Simulation summary

Pna21 CdP2(100) on F-43m BeSe(110) by r2SCAN+rVV10 with HSE06 band edges -> valence offset (film less substrate) 0.563 eV, conduction offset (film less substrate) -0.656 eV
P63mc ZnO (10-10)/Fm-3m HfO2 (111) interface by r2SCAN+rVV10 with HSE06 band edges -> valence offset (film less substrate) 0.335 eV, conduction offset (film less substrate) -2.58 eV; vs measured: the interface of HfO2 with ZnO: conduction band offset 2.29 eV (HfO2's edge is the higher)
Cmce BaSiN2 (010)/P31c Si3N4 (10-10) interface by r2SCAN+rVV10 with HSE06 band edges -> valence offset (film less substrate) 1.19 eV, conduction offset (film less substrate) -0.819 eV
R-3m Sr3V2O8(01-12) on Fm-3m PrN(100) by r2SCAN+rVV10 with HSE06 band edges (remark: 4f levels left out) -> valence offset (film less substrate) -4.11 eV, conduction offset (film less substrate) 0.708 eV
P4/nmm Bi2OS2(001) on Ia-3 Mg3P2(100) by r2SCAN+rVV10 with HSE06 band edges -> valence offset (film less substrate) -0.723 eV, conduction offset (film less substrate) -2.01 eV
Fm-3m RbBr (100)/I-42d CuInSe2 (110) interface, coincidence cell 2 by r2SCAN+rVV10 with HSE06 band edges -> valence offset (film less substrate) -2.21 eV, conduction offset (film less substrate) 2.40 eV
Pnma GeSe(100) on Pnma Sn2S3(001) by r2SCAN+rVV10 with HSE06 band edges -> valence offset (film less substrate) 0.708 eV, conduction offset (film less substrate) 0.816 eV
R-3 CaSnO3 (0001)/R-3m GeSb2Te4 (0001) interface by r2SCAN+rVV10 with HSE06 band edges -> valence offset (film less substrate) -1.93 eV, conduction offset (film less substrate) 2.64 eV
P-3m1 Ge2Sb2Te5 (0001)/R-3c Al2O3 (0001) interface by r2SCAN+rVV10 with HSE06 band edges -> valence offset (film less substrate) 2.40 eV, conduction offset (film less substrate) -5.46 eV
I41/a CaWO4 (001)/P4/mbm RbAlF4 (001) interface by r2SCAN+rVV10 with HSE06 band edges -> valence offset (film less substrate) -1.01 eV, conduction offset (film less substrate) -5.09 eV
F-43m CuI (110)/P63/mmc MoSe2 (0001) interface by r2SCAN+rVV10 with HSE06 band edges -> valence offset (film less substrate) -0.159 eV, conduction offset (film less substrate) 0.995 eV
P21/m In6S7 (101)/Fd-3m Si (110) interface by r2SCAN+rVV10 with HSE06 band edges -> valence offset (film less substrate) 0.147 eV, conduction offset (film less substrate) -0.264 eV